DFT results

r2SCAN meta-GGA gives ZnP2O6 in Cc a formation energy per atom of -2.20 eV atom⁻¹. Experimentally, ZnP2O6 (phase not stated) has a formation enthalpy of -497.9 kcal/mol (single crystal, 298.15 K).
HSE06 hybrid DFT predicts that Cl5 Co1 La4 in C2/m has a calculated minimum direct band gap of 0.76 eV and a calculated SOC-corrected band gap of 0.49 eV.
r2SCAN meta-GGA predicts that Al3 Ni1 Pd2 in P4/mmm has an interband contribution to ε2 at 3 eV of 11 and an interband contribution to ε2 at 5 eV of 6.9.
r2SCAN+U gives Fe1 O6 Sb2 in P4₂/mnm a maximum integrated spin magnetization within an atomic sphere of 3.47 μB and an altermagnetic stabilisation energy, min E_other − min EAM of -6.1 meV per magnetic atom.